First-principles data

Si, H_i–V_Si, charge -1, spin 1, about C3v symmetry, nucleus: Si with 3 Si at 2.34 to 2.37 Å, with the most spin, mean of 3 alike
functional: HSE06 hybrid DFT
remark: the ground state is unsure; the isotropic part lacks core polarization
isotropic part of the ²⁹Si hyperfine tensor: -227 MHz
²⁹Si anisotropic HFCC A_aniso (A∥ = A_iso + 2A_aniso): -18.7 MHz